PBEsol run on Al (Fm-3m), single B-step kink (close-packed step, triangular microfacet) on (111), unreconstructed, from the vicinal (17 19 9) surface with kinks 12.8 Å apart and terraces 8.2 Å wide, mean over the Al atoms with 9 neighbours within 3.41 Å finished: atomic shift from the bulk-truncated position perpendicular to the vicinal plane (positive toward the vacuum) = 0.00 angstrom, average bond length change relative to bulk = -0.7 %
r2SCAN run on VAl3 (I4/mmm), (101) surface, D022 structure, 17.0 Å slab, relaxed in the 1×1 cell, cut between atomic planes 0.85 Å apart, with Al outermost on both sides, on one of the slab's two faces, for the outermost Al atom (remark: r2SCAN probably overstates the clean faces' magnetism) finished: surface-normal shift from the bulk lattice site (positive toward the vacuum, lower of 2 different values) = -0.09 angstrom, outward displacement from the bulk site, higher of its 2 distinct values = 0.12 angstrom, lateral displacement from the bulk site, lower of 2 distinct values = 0.05 angstrom, lateral displacement from the bulk site, the higher of its 2 distinct values = 0.08 angstrom, QTAIM charge (lower of the 2 different values it takes) = -0.07 e, q_Bader (higher of 2 distinct values) = 0.00 e
PBEsol run on Co (P63/mmc), step along [1-210] (that of faces tilted towards (10-10)) on the (10-11) surface, unreconstructed, terrace ending in a close pair of planes, one layer high, from the vicinal (40-43) surface with terraces 17.0 Å wide, lowest-energy edge termination in PBEsol, whose least coordinated atom is Co with 8 neighbours, mean over the Co atoms with 8 neighbours within 2.92 Å finished: atomic shift from the bulk-truncated position perpendicular to the vicinal plane (positive toward the vacuum) = -0.07 angstrom, average bond length change relative to bulk = -1.0 %, centroid of the occupied d-projected DOS with respect to EF = -2.02 eV, magnetic moment on the atom = 1.76 μ_B
PBEsol run on Ti (P63/mmc), kink in the close-packed steps (A and B in turn) on the (0001) surface, unreconstructed, from the vicinal (-1 3 -2 18) surface with kinks 7.2 Å apart and terraces 9.0 Å wide, mean of the A and B steps, mean over the Ti atoms with 6 neighbours within 3.41 Å finished: atomic shift from the bulk-truncated position perpendicular to the vicinal plane (positive toward the vacuum) = -0.23 angstrom, average bond length change relative to bulk = -3.8 %, centroid of the occupied d-projected DOS with respect to EF = -0.93 eV
r2SCAN run on LiTaO3 (lithium tantalum oxide) (R3c), (10-11)-oriented surface, LiNbO3-type structure, 16.9 Å slab, relaxed in the 1×1 cell, a corrugated cut whose sides interlock by 0.60 Å, with O outermost on both sides, on one of the slab's two faces, for the O atom 1.43 Å below the outermost atom (remark: may depend on the slab's thickness; the slab may have begun to change phase, so it may depend on the thickness) finished: outward displacement from the ideal bulk position = 0.17 angstrom, displacement parallel to the surface from the ideal bulk site = 0.18 angstrom, Bader effective charge Q = -1.31 e, shortest O-Li interatomic distance = 1.877 angstrom
PBEsol run on Pt (Fm-3m), [11-2]-oriented open step edge on the (111) face, unreconstructed, one layer high, from the vicinal (132) surface with terraces 5.5 Å wide, for the Pt atom with 11 neighbours within 3.32 Å finished: atomic shift from the bulk-truncated position perpendicular to the vicinal plane (positive toward the vacuum) = 0.08 angstrom, average bond length change relative to bulk = 0.0 %, centroid of the occupied d-projected DOS with respect to EF = -3.19 eV
PBEsol run on Ta (Im-3m), kink in a step parallel to the [1-11] direction on the (110) facet, unreconstructed, from the vicinal (17 14 -5) surface with kinks 12.3 Å apart and terraces 9.6 Å wide, mean over the Ta atoms with 8 neighbours within 3.41 Å finished: atomic shift from the bulk-truncated position perpendicular to the vicinal plane (positive toward the vacuum) = -0.23 angstrom, average bond length change relative to bulk = -3.1 %, centroid of the occupied d-projected DOS with respect to EF = -1.54 eV
r2SCAN+rVV10 run on SnS2 (tin sulfide) (P-3m1), (0001)-oriented surface, 1T polytype, 17.9 Å slab, relaxed in the 1×1 cell, cut between atomic planes 3.03 Å apart, with S outermost on both sides, for the outermost S atom finished: outward displacement from the ideal bulk position = 0.00 angstrom, displacement parallel to the surface from the ideal bulk site = 0.00 angstrom, Bader effective charge Q = -0.84 e, shortest S-Sn interatomic distance = 2.572 angstrom
r2SCAN run on TiB2 (titanium boride) (P6/mmm), (10-10)-oriented surface, AlB2-type structure, 15.7 Å slab, relaxed in the 1×1 cell, cut between atomic planes 0.87 Å apart, with B outermost on one side and Ti on the other, on the side cut with B outermost, for the B atom 2.35 Å below the outermost atom (remark: r2SCAN probably overstates the clean faces' magnetism) finished: outward displacement from the ideal bulk position = 0.01 angstrom, displacement parallel to the surface from the ideal bulk site = 0.00 angstrom, Bader effective charge Q = -0.79 e, shortest B-B interatomic distance = 1.751 angstrom
PBEsol run on Ni (Fm-3m), single B-step kink (close-packed step, triangular microfacet) on (111), unreconstructed, from the vicinal (13 15 7) surface with kinks 8.6 Å apart and terraces 7.1 Å wide, mean over the Ni atoms with 7 neighbours within 2.94 Å finished: atomic shift from the bulk-truncated position perpendicular to the vicinal plane (positive toward the vacuum) = -0.11 angstrom, average bond length change relative to bulk = -1.9 %, centroid of the occupied d-projected DOS with respect to EF = -1.71 eV, magnetic moment on the atom = 0.74 μ_B
r2SCAN run on Ni2Si (nickel silicide) (Pnma), (0 0 1)-oriented surface, Co2Si-type structure, axes b < a < c, 21.0 Å slab, relaxed in the 1×1 cell, cut between atomic planes 0.63 Å apart, with Ni outermost on both sides, for the Ni atom 0.86 Å below the outermost atom finished: outward displacement from the ideal bulk position = 0.00 angstrom, displacement parallel to the surface from the ideal bulk site = 0.05 angstrom, Bader effective charge Q = -0.23 e, shortest Ni-Si interatomic distance = 2.304 angstrom
PBEsol run on NiSi2, open step along [11-2] on the (111) surface, fluorite structure, unreconstructed, terrace ending in a whole Si-Ni-Si layer, one layer high, from the vicinal (597) surface with terraces 13.3 Å wide, third lowest-energy edge termination in PBEsol at midway chemical potentials, whose least coordinated atom is Ni with 4 neighbours, with 1 fewer Si atom per period than the crystal and its terraces would have, for the Ni atom with 4 neighbours within 2.80 Å finished: atomic shift from the bulk-truncated position perpendicular to the vicinal plane (positive toward the vacuum) = -0.20 angstrom, average bond length change relative to bulk = -4.8 %, centroid of the occupied d-projected DOS with respect to EF = -2.32 eV
r2SCAN run on HfC (hafnium carbide) (Fm-3m), (1 0 0)-oriented surface, 16.2 Å slab, relaxed in the 1×1 cell, cut between atomic planes 2.32 Å apart, with Hf and C outermost on both sides, for the Hf atom 0.08 Å below the outermost atom finished: outward displacement from the ideal bulk position = -0.08 angstrom, displacement parallel to the surface from the ideal bulk site = 0.00 angstrom, Bader effective charge Q = 1.99 e, shortest Hf-C interatomic distance = 2.219 angstrom
r2SCAN run on TiSi2 (Cmcm), (110) surface, C49 structure, axes a < c < b, 17.1 Å slab, relaxed in the 1×1 cell, cut between atomic planes 0.70 Å apart, with Ti outermost on both sides, for the Si atom 0.30 Å below the outermost atom (remark: r2SCAN probably overstates the clean faces' magnetism) finished: outward displacement from the ideal bulk position = -0.03 angstrom, displacement parallel to the surface from the ideal bulk site = 0.06 angstrom, Bader effective charge Q = -0.57 e, shortest Si-Si interatomic distance = 2.461 angstrom
r2SCAN run on ZnTe (zinc telluride) (F-43m), (1 1 0)-oriented surface, 19.5 Å slab, relaxed in the 1×1 cell, cut between atomic planes 2.16 Å apart, with Zn and Te outermost on both sides, for the Zn atom 2.25 Å below the outermost atom finished: outward displacement from the ideal bulk position = 0.11 angstrom, displacement parallel to the surface from the ideal bulk site = 0.04 angstrom, Bader effective charge Q = 0.58 e, shortest Zn-Te interatomic distance = 2.633 angstrom
PBEsol run on TiN (titanium nitride) (Fm-3m), open-type step running in the [11-2] direction on the (111) facet with titanium termination, unreconstructed, one layer high, from the vicinal (153) surface with terraces 4.5 Å wide, second lowest-energy edge termination in PBEsol at midway chemical potentials, whose least coordinated atom is Ti with 2 neighbours, stoichiometric, for the N atom with 5 neighbours within 2.53 Å finished: atomic shift from the bulk-truncated position perpendicular to the vicinal plane (positive toward the vacuum) = 0.08 angstrom, average bond length change relative to bulk = -2.0 %
PBEsol run on W (Im-3m), step running along [01-1] that results from misorientation towards (111) on the (211) surface, unreconstructed, one layer high, from the vicinal (533) surface with terraces 14.6 Å wide, for the W atom with 10 neighbours within 3.28 Å finished: atomic shift from the bulk-truncated position perpendicular to the vicinal plane (positive toward the vacuum) = -0.06 angstrom, average bond length change relative to bulk = -1.5 %, centroid of the occupied d-projected DOS with respect to EF = -2.58 eV
r2SCAN run on CuZn intermetallic (Pm-3m), (1 1 1)-oriented surface, 16.9 Å slab, relaxed in the 1×1 cell, cut between atomic planes 0.84 Å apart, with Zn outermost on one side and Cu on the other, on the side cut with Cu outermost, for the Zn atom 0.50 Å below the outermost atom (remark: may depend on the slab's thickness) finished: outward displacement from the ideal bulk position = 0.07 angstrom, displacement parallel to the surface from the ideal bulk site = 0.00 angstrom, Bader effective charge Q = 0.13 e, shortest Zn-Cu interatomic distance = 2.435 angstrom